Computed values

When CH3CH(CH3)CH3 adsorbed on Al-terminated D023-ZrAl3(110) is calculated with rev-vdW-DF2, the C–C bond distance in the adsorbate is 1.53 Å.